First-principles data

Formula	Symmetry	experiment	Theory	Result
elemental tin	P6₃/mmc	Sn (β, white, I41/amd): density = 7298 kg/m³ (298 K)	PBE	density 5.366 g/cm³; mean distance to the nearest neighbour 2.874 Å; lattice constant a 4.700 Å; lattice constant c 15.36 Å; mean distance from the Sn site to its 4 nearest neighbours 2.879 Å
WMo2SnSe8	P-6m2	-	PBE+D3(BJ)	density 7.462 g/cm³; mean distance to the nearest neighbour 2.593 Å; lattice constant a 3.341 Å; lattice constant c 25.92 Å; mean distance from the Sn site to its 6 nearest neighbours 2.749 Å
zirconium orthogermanate	Pmmm	-	PBE	density 5.429 g/cm³; mean distance to the nearest neighbour 1.991 Å; lattice constant a 3.101 Å; lattice constant b 6.678 Å; lattice constant c 6.730 Å; mean distance from the Zr site to its 6 nearest neighbours 2.071 Å
SrMg₂Bi₂	P3̄m1	-	PBE	density 5.630 g/cm³; mean distance to the nearest neighbour 3.065 Å; lattice constant a 4.851 Å; lattice constant c 8.022 Å; mean distance from the Bi site to its 4 nearest neighbours 2.971 Å
WMoO₄	P3̄m1	-	rev-vdW-DF2	density 8.254 g/cm³; mean distance to the nearest neighbour 2.044 Å; lattice constant a 2.825 Å; lattice constant c 20.02 Å; mean distance from the O site to its 3 nearest neighbours 2.044 Å
CsLuTi₂O₆	Amm2	-	PBE	density 6.108 g/cm³; mean distance to the nearest neighbour 1.988 Å; lattice constant a 7.648 Å; lattice constant b 5.787 Å; lattice constant c 6.138 Å; mean distance from the Cs site to its 20 nearest neighbours 3.248 Å
CuAu-ordered Ga2AsSb	P-4m2	-	PBE	density 5.195 g/cm³; mean distance to the nearest neighbour 2.566 Å; lattice constant a 4.234 Å; lattice constant c 5.992 Å; mean distance from the As site to its 4 nearest neighbours 2.537 Å
Al₂PN	P4̄m2	-	PBE	density 2.725 g/cm³; mean distance to the nearest neighbour 2.075 Å; lattice constant a 3.502 Å; lattice constant c 4.915 Å; mean distance from the Al site to its 4 nearest neighbours 2.150 Å